{"formula": "As-substituted 4H-SiC (P63mc, 6.25% of C atoms replaced, dopant density 3.0×10²¹ cm⁻³)", "case": "periodic supercell, dopant charge state q = 0, h site next to 4 Si, undoped r2SCAN cell parameters, site point group 3m, SOC not included", "xc": "HSE06 on r2SCAN geometries", "remark": "not checked against measurements; another form is close in energy, and other methods may prefer it; its carriers are neither clearly free nor bound; the valence band edge is ill-defined", "calculated mean energy of the lowest impurity band in the gap (above the valence band edge) [eV]": 0.16, "calculated bottom of the lowest impurity band in the gap (above the valence band edge) [eV]": -0.70, "calculated top of the lowest impurity band in the gap (above the valence band edge) [eV]": 0.78, "filling of the lowest impurity band in the gap [%]": 100, "share on As of the lowest impurity band in the gap [%]": 29, "share on As's neighbors of the lowest impurity band in the gap [%]": 19}
{"formula": "V–Zr pair (neutral atoms, isolated)", "case": "most stable electronic state found, plus sign indicates excess positive charge on the Zr side", "xc": "scalar-relativistic r2SCAN", "dipole moment function μ(R) at R = 2 Å [D]": 0.36}
{"formula": "MoBr4 bound to the silicon-terminated (10-11) face of hexagonal-phase MoSi2", "xc": "detailed balance with unit sticking on RPBE//rev-vdW-DF2", "remark": "the same calculation in rev-vdW-DF2 missed its lab check on binding energies; the surface itself rearranges", "log10 k_des (s⁻¹) at 200 °C": 5.7, "log10 k_des (s⁻¹) at 300 °C": 7.9, "log10 k_des (s⁻¹) at 400 °C": 9.5}
{"formula": "Rh(C2H4)⁻ + CO⁺ ion-pair channel of gas-phase Rh(C2H4)(CO) under electron impact", "xc": "ωB97M-V//ωB97X-D3(BJ)", "remark": "not checked against measurements; spin-contaminated", "thermochemical threshold Eth(0 K) [eV]": 15.45}
{"formula": "B2H6 adsorbed at the bare (110) facet of NiAl", "case": "intact molecule, surface coverage 1.08 nm^-2", "xc": "RPBE", "remark": "the same calculation in r2SCAN+rVV10 missed its lab check; partly dissociated, with a bond stretched by over 18%; at best metastable, as a reacted form is lower in r2SCAN+rVV10", "adsorption energy E_ads (negative = exothermic) [eV]": 0.46}
{"formula": "F on O's site in amorphous InGaZnO4", "case": "at an O site originally bonded to Ga at 1.90 Å, Zn at 2.13 Å, In at 2.18 Å, In at 2.25 Å", "xc": "HSE06 (relaxed in HSE06)", "remark": "a learned potential made the glass; not checked against measurements; one site in one model", "(1+/1−) transition level below the conduction band [eV]": -0.52}
{"formula": "the gas-phase reaction Si(CF3)(OMe)3 → Si(CF3)(OMe)2 + OMe", "xc": "a collision-limit estimate on CCSD(T)//PBE0-D3(BJ)", "remark": "not checked against measurements", "upper-limit estimate of log10(k∞ / s⁻¹) at T = 200 °C": -37.8, "upper-limit estimate of log10(k∞ / s⁻¹) at T = 300 °C": -27.7, "upper-limit estimate of log10(k∞ / s⁻¹) at T = 400 °C": -20.6}
{"formula": "gas-phase dissociative ionization e⁻ + Mg(OH)(OEt) → Mg(OH) + OEt⁺ (rearranged) + 2 e⁻", "xc": "PBE0-D3(BJ)//ωB97X-D3(BJ)", "remark": "not checked against measurements", "thermochemical threshold Eth(0 K) [eV]": 10.14}